When Al substituting for Si in IrPtSi4 in Fddd (1 in 16) is calculated with BEEF-vdW, the electronic DOS in a window of about ±0.4 eV centered on the Fermi energy is 0.246 states/eV per atom.

When a Sc atom occupying a Nb lattice site in Pd6NbMg in P4/mmm, No. 123 (substitution level 1/4) is calculated with r2SCAN meta-GGA, the electronic DOS in a window of about ±0.4 eV centered on the Fermi energy is 0.609 states/eV per atom.

When neutral antisite In on the Sc sublattice in In4Pd5Sc in P4/mmm, No. 123 (supercell of 40 atoms) is calculated with r2SCAN meta-GGA, the electronic DOS in a window of about ±0.4 eV centered on the Fermi energy is 0.359 states/eV per atom.

When a neutral N interstitial in GaMn4CuSe8 in I-4m2, No. 119 (supercell of 28 atoms) is calculated with DFT (PBEsol), the electronic DOS in a window of about ±0.4 eV centered on the Fermi energy is 0.632 states/eV per atom, the degree of spin polarisation around E_F is -9.62 %, the total spin moment m_s of the cell is 26.12 μ_B and the maximum local spin moment is 3.475 μ_B.

When WHfN2 in P-6, No. 174 is calculated with DFT-LDA, the electronic DOS in a window of about ±0.4 eV centered on the Fermi energy is 0.169 states/eV per atom.

We ran OFR2 on a neutral Ca vacancy (site 1 of 3) in ordered Sr0.25Ca0.75Mg in P4/mmm, No. 123 (supercell of 32 atoms) and found that its electronic DOS in a window of about ±0.4 eV centered on the Fermi energy is 0.877 states/eV per atom.

We ran DFT (PBEsol) on a Cd atom occupying a Ga lattice site in GaV4C2 in Cmcm, No. 63 (substitution level 1/6) and found that its electronic DOS in a window of about ±0.4 eV centered on the Fermi energy is 0.642 states/eV per atom.

We ran HSE06 hybrid DFT on a neutral N vacancy (next to 6 Hf) in ScIn2Hf4N7 in C2/m (28-atom cell) and found that its electronic DOS in a window of about ±0.4 eV centered on the Fermi energy is 0.203 states/eV per atom.

When neutral antisite Nb on the Zr sublattice (site 1 of 3) in Al2NbZr3C2 in P3m1, No. 156 (supercell of 32 atoms) is calculated with HSE06 hybrid DFT, the electronic DOS in a window of about ±0.4 eV centered on the Fermi energy is 0.277 states/eV per atom.

We ran r²SCAN+D3(BJ)-ATM+SOC on WTa2CN2 in P1, No. 1 and found that its electronic DOS in a window of about ±0.4 eV centered on the Fermi energy is 0.144 states/eV per atom.

We ran SG4 on a Cu atom occupying a Ni lattice site in Ni4PtMo in F-43m, No. 216 (substitution level 1/16) and found that its electronic DOS in a window of about ±0.4 eV centered on the Fermi energy is 0.999 states/eV per atom.

We ran DFT (PBEsol) on a neutral Y vacancy in Os4YLa in F-43m, No. 216 (supercell of 48 atoms) and found that its electronic DOS in a window of about ±0.4 eV centered on the Fermi energy is 1.181 states/eV per atom.

We ran r²SCAN+SOC on a C atom occupying a B lattice site in HfB12 in Fm-3m, No. 225 (8.33% C-doped) and found that its electronic DOS in a window of about ±0.4 eV centered on the Fermi energy is 0.111 states/eV per atom.

When a Sc atom occupying an Y lattice site in Rh4YCaGe4 in P4/mmm, No. 123 (substitution level 1/4) is calculated with r2SCAN meta-GGA, the electronic DOS in a window of about ±0.4 eV centered on the Fermi energy is 0.409 states/eV per atom.

We ran AM05 on Sn substituting for Si in LaRhSi in P213 (1 in 8) and found that its electronic DOS in a window of about ±0.4 eV centered on the Fermi energy is 0.489 states/eV per atom.

When Ga4NiCo3Ir4Fe2Hf2 in Fmm2, No. 42 is calculated with DFT (PBEsol), the electronic DOS in a window of about ±0.4 eV centered on the Fermi energy is 0.544 states/eV per atom, the degree of spin polarisation around E_F is -41.24 %, the maximum local spin moment is 2.629 μ_B and the ΔH_mix relative to HfFeIr2Co2Ga2 (P-4m2) and HfFeIr2Ni2Ga2 (P-4m2) is -3.656 meV/atom.

When a neutral O interstitial in MgCa5 in P4/mmm, No. 123 (supercell of 24 atoms) is calculated with r2SCAN meta-GGA, the electronic DOS in a window of about ±0.4 eV centered on the Fermi energy is 0.964 states/eV per atom.

We ran r2SCAN meta-GGA on Np4SO3 in Pm-3m, No. 221 (remark: doubtful) and found that its electronic DOS in a window of about ±0.4 eV centered on the Fermi energy is 0.970 states/eV per atom and its degree of spin polarisation around E_F is 52.78 %.

We ran HSE03 on ordered SrPt2Ga0.5Al1.5 in C222, No. 21 and found that its electronic DOS in a window of about ±0.4 eV centered on the Fermi energy is 0.408 states/eV per atom.

We ran BEEF-vdW on a Pb atom occupying an Al lattice site in beta-AlCo (substitution level 1/16) and found that its electronic DOS in a window of about ±0.4 eV centered on the Fermi energy is 0.613 states/eV per atom.

We ran HSE12s on a Ti atom occupying a Ca lattice site (next to 6 As and 6 Cu) in Ni2Cu2Ca3As4 in P-3m1, No. 164 (substitution level 1/9) and found that its electronic DOS in a window of about ±0.4 eV centered on the Fermi energy is 0.279 states/eV per atom, its degree of spin polarisation around E_F is 1.99 %, its total spin moment m_s of the cell is 8.516 μ_B and its maximum local spin moment is 1.641 μ_B.

When AlZn4Au3Sr2 in C222, No. 21 is calculated with optB88-vdW, the electronic DOS in a window of about ±0.4 eV centered on the Fermi energy is 0.437 states/eV per atom.

When Y8C4Bi in C2/m, No. 12 is calculated with vdW-DF, the electronic DOS in a window of about ±0.4 eV centered on the Fermi energy is 0.735 states/eV per atom.

We ran HSE06 hybrid DFT on a neutral Ni interstitial in Sr2Pt4NiGa3 in P-4m2 (30-atom cell) and found that its electronic DOS in a window of about ±0.4 eV centered on the Fermi energy is 0.365 states/eV per atom.